Simulation summary

At the r2SCAN + T-matrix and Boltzmann transport level, Cu on Al's site in alpha-Al2O3 (R-3c) (neutral, 2 unpaired electrons, 1e20 defects/cm³) (remark: this method missed its lab check; leaves out scattering by the defect's spin or reorientation) shows a mean defect-induced phonon scattering rate at 2 THz of 0.20 ns⁻¹, a mean defect-induced phonon scattering rate at 3 THz of 1.3 ns⁻¹, a mean defect-induced phonon scattering rate at 4 THz of 5.4 ns⁻¹, a mean defect-induced phonon scattering rate at 6 THz of 77 ns⁻¹, a mean defect-induced phonon scattering rate at 8 THz of 93 ns⁻¹ and a mean defect-induced phonon scattering rate at 12 THz of 63 ns⁻¹.